* aqueous conversion of [FeF(OH)(H2O)4]⁺ (octahedral, sextet) to [FeF(OH)(H2O)3]⁺ (trigonal bipyramidal, sextet), water gained or lost referenced to the liquid: LC-ωPBE-D3(BJ)/SMD//B3LYP-D4 with no outer waters (remark: not checked against measurements) change in standard Gibbs free energy at 25 °C 13.7 kJ mol⁻¹
* aqueous conversion of [La(C2H3O2)(H2O)8]²⁺ (tricapped trigonal prismatic, singlet, ligand bound by 1 carboxyl O) to [La(C2H3O2)(H2O)7]²⁺ (dodecahedral, singlet, ligand bound by 1 carboxyl O), balanced by liquid water; ligand, in any protonation state: acetate: PBE0-D3(BJ)/SMD//B3LYP-D4 with no outer waters (remark: not checked against measurements) change in standard Gibbs free energy at 25 °C 1.6 kJ mol⁻¹